formula	space group	theory	V/N [Å³/atom]
Mo₁₃Ti₃	#38	r2SCAN	16